First-principles data

Calculations on the product complex of the gas-phase protolysis Ru(CH2CHCH2)2(cod) + HI → Ru(CH2CHCH2)(cod)I + CH3CHCH2 (singlet; cod: 1,5-cyclooctadiene) with ωB97X-D3(BJ) yield a Ru-C distance (bond that the reaction breaks) of 2.39 Å, a Ru-C Mayer bond order (bond that the reaction breaks) of 0.86, a H-I distance (bond that the reaction breaks) of 2.91 Å, a H-I Mayer bond order (bond that the reaction breaks) of 0.00, a Ru-I distance (bond that the reaction forms) of 2.73 Å and a Ru-I Mayer bond order (bond that the reaction forms) of 0.83.
With ωB97X-D3(BJ), we obtain for an intermediate of the gas-phase protolysis RuCp2 + PH3 → Ru(PH2)Cp + CpH (singlet, whose only reacting bonds are the old Ru-C and the new Ru-P, off the path) a Ru-C distance (bond that the reaction breaks) of 2.13 Å, a Ru-C Mayer bond order (bond that the reaction breaks) of 1.80, a H-P distance (bond that the reaction breaks) of 2.32 Å, a H-P Mayer bond order (bond that the reaction breaks) of 0.09, a Ru-P distance (bond that the reaction forms) of 2.37 Å and a Ru-P Mayer bond order (bond that the reaction forms) of 0.96.
With ωB97X-D3(BJ), we obtain for the reactant complex of the gas-phase reaction Ru(C2H5)Cp(CO)2 + Si(OH)2(OSiH3)2 → Ru(OSi(OH)(OSiH3)2)Cp(CO)2 + C2H6 (singlet; second reactant: a molecular model of a geminal silanol; surface modeled: silica) a Ru-C distance (bond that the reaction breaks) of 2.14 Å, a Ru-C Mayer bond order (bond that the reaction breaks) of 0.90, a H-O distance (bond that the reaction breaks) of 0.97 Å, a H-O Mayer bond order (bond that the reaction breaks) of 0.88, a Ru-O distance (bond that the reaction forms) of 3.86 Å and a Ru-O Mayer bond order (bond that the reaction forms) of 0.00.
With ωB97X-D3(BJ), we obtain for the transition state of the gas-phase ligand exchange Ru(CH3)Cp(CO)2 + Zn(C2H5)2 → Ru(C2H5)Cp(CO)2 + Zn(C2H5)(CH3) (singlet-state reaction) a Ru-C distance (breaking bond) of 2.99 Å, a Ru-C Mayer bond order (breaking bond) of 0.14, a Zn-C distance (breaking bond) of 2.03 Å, a Zn-C Mayer bond order (breaking bond) of 0.80, a Ru-C distance (forming bond) of 3.32 Å and a Ru-C Mayer bond order (forming bond) of 0.08.